PBE+D3 predicts that Ga1 In3 S1 Se3 (Pm, #6) has a mean electron effective mass of 0.09 m_e.
GGA-PBE predicts that a (110)-oriented rock-salt TaC surface (6.3 Å thin film) has a calculated band gap of 0.00 eV.